HISS predicts that hydrogen interstitial (H_i) in a-In-Ga-Sn-O with In:Ga:Sn = 1:1:1 (averaged across sites, EF at the CBM, relative to half the H₂ energy) (remark: a learned potential made the glass; not checked against measurements) has a formation energy of the defect in the +1 charge state of -0.72 eV and an energy of formation at charge -1, taking only the hydride form for charge -1 of 0.98 eV.